| Crystal | Symmetry | Case | Functional | Result | observed |
|---|---|---|---|---|---|
| BaNi2P4 | P6222 | (10-14) surface, no spin | r2SCAN | γ_surf 0.6 J m-2 | - |
| RuSi14H12 | P3 | no spin | r2SCAN | calculated band-gap energy 1.4 eV | - |
| BaSr(O2)2 | C2/m | (100) surface | r2SCAN | valence band maximum below the vacuum level 4.8 eV | - |
| Ba4Ir6O19 | I23 | - | r2SCAN+rVV10 | net magnetization 0.0 μB/atom | - |
| CuScTiSe2S2 | P4122 | - | r2SCAN | modulus of elasticity in shear 35 GPa; Young's modulus E 91 GPa | - |
| PdSiSe | P213 | - | r2SCAN+rVV10 | average volume per atom 18 Å3/atom | - |
| ZnAl2GeP4 | I-42m | - | HSE06 | net magnetization 0.0 μB/atom | - |
| γ-indium(III) selenide | - | - | r2SCAN+rVV10 | heat of formation -0.7 eV/atom | In2Se3 (hexagonal): formation enthalpy = -343 kJ/mol |
| Y6Pt7Cu | R-3 | (14-50) surface | r2SCAN | γ_surf 1.2 J m-2 | - |
| Ni2CuZn | Pmma | - | r2SCAN | calculated band-gap energy 0.0 eV | - |
| NdRhO3 | Pnma | - | r2SCAN+rVV10 | average volume per atom 12 Å3/atom | - |
| Co3AlSi5 | C2/c | - | r2SCAN | average volume per atom 13 Å3/atom | - |